DFT results

HSE06 hybrid DFT run on La on Si's site near the interface of SiO2 on the polar faces of 4H-SiC, 0.9 Å into the 4H-SiC from interface 2, the C face, (000-1), of 4H-SiC against SiO2, at a site bonded to 4 C (remark: one site in one model; includes a wider rearrangement of the stack) finished: vertical transition level for charge 0 to -1 above the VBM of 4H-SiC = 2.35 eV, E_relax after vertical transition (0 → -1) = 0.50 eV, vertical transition level for charge -1 to 0 above the VBM of 4H-SiC = 1.37 eV, E_relax after vertical transition (-1 → 0) = 0.48 eV, configuration-coordinate difference ΔQ between the 0 and -1 charge states = 1.2 amu^½ Å